formula; symmetry; case; functional; remark; result
Ti4VGe3; I4/mcm; (101) surface, 11.1 Å film; HSE12s; doubtful: it includes the strain energy of another functional's geometry; specific surface energy 2.10 J/m²
CaMgSc4O8; R3m; V_O^× (next to 4 Sc), 28 atoms per supercell, pure elements as reference; r2SCAN+D3(BJ); -; E_form 7.26 eV
ScZrTe; P4/nmm; Hf_Sc, 1 of 8 replaced; mBEEF; doubtful: it includes the strain energy of another functional's geometry; ΔE_sub 1.07 eV
LaIrSbO(100) slab; P4/nmm; 8.4-Å-thick slab; TM; -; DOS within ~0.2 eV of EF 0.237 states/eV per atom
ScAlCl6; R3; sheet, 2-layer; r2SCAN+D3(BJ); -; theoretical minimum direct band gap 4.342 eV
hexagonal WC; P-6m2; Pb_W, 1 of 18 replaced; DFT (PBEsol); -; ΔE_sub 7.85 eV
VRuCoGa; P4mm; (110) surface, 6.3 Å film; r2SCAN meta-GGA; doubtful: it includes the strain energy of another functional's geometry; specific surface energy 2.05 J/m²
La2Ir2Ni; Immm; -; r2SCAN meta-GGA; -; "a-axis length 4.277 Å; b-axis length 5.675 Å; lattice parameter c 8.656 Å; mass density 11.39 g/cm³; average nearest-neighbour interatomic distance 2.714 Å; smallest interatomic separation 2.540 Å"
Ag3Cu2; I4/mmm; -; HSE06 hybrid DFT; -; theoretical band gap 0.00 eV
In2Ga8P5Sb5; Cm; neutral Ga vacancy (site 8 of 8), 40-atom cell; r2SCAN meta-GGA; -; theoretical gap between the highest occupied and lowest unoccupied levels 0.000 eV
RuRhCo3; Cm; -; DFT (PBEsol); -; mean atomic volume 11.5 A^3/atom
calcite-type FeBO3; R-3c; V_O^×, supercell size: 40 atoms; DFT (PBEsol); -; "average outward relaxation of the first-neighbor shell around the defect 0.583 Å; maximum host-atom displacement Δr_max 0.588 Å"